Crystal  Space group  Functional  ΔEf [eV per atom]
orthorhombic Bi3Sn2Ba  Pmmn  r2SCAN+rVV10  -0.29
tetragonal Li2CsSeBr  I4mm  r2SCAN+rVV10  -1.61
monoclinic V4MnCuO12  C2  r2SCAN+U  -2.15
HfTiC  P3m1  r²SCAN  -0.68
Rb4CaCd3Cl12  Im-3m  r2SCAN+rVV10  -2.01
orthorhombic Au14AgCu  Amm2  r²SCAN  -0.01
vacancy-ordered double perovskite cesium hafnium iodide  -  r2SCAN+rVV10  -1.46
NdCu2In  Fm-3m  r²SCAN  -0.33
PdCrO4  I41md  r²SCAN  -1.30
cubic Mg23Ce6Si  Fm-3m  r²SCAN  -0.13
tetragonal Ru2LaCaSi2  P4mm  r²SCAN  -0.79
tetragonal SnGa3Au4Ca2  P-4m2  r²SCAN  -0.57
monoclinic MgBaK2Br6  P21/c  r2SCAN+rVV10  -2.02
Pb3Ho2Sn3S12  Pmc21  r²SCAN  -1.02
rhombohedral Mg8LaSb6  R-3  r2SCAN+rVV10  -0.59
monoclinic WCuRbS4  P21/m  r2SCAN+rVV10  -0.83
CsKTiS3  C2/c  r2SCAN+rVV10  -1.60
Ac2HgOsO8  C2/m  r²SCAN  -2.07
Ti2Fe2CoPtAl2  P-4m2  r²SCAN  -0.60
hexagonal Mo2Rb3Br9  P63/mmc  r2SCAN+U+rVV10  -1.41
triclinic SrAs2Se4  P1  r2SCAN+rVV10  -0.71
MnRh3Al2  P-3m1  r²SCAN  -0.97
rhombohedral CeNaS2  R-3m  r²SCAN  -2.09
La4Co2Zn3  P2/m  r²SCAN  -0.18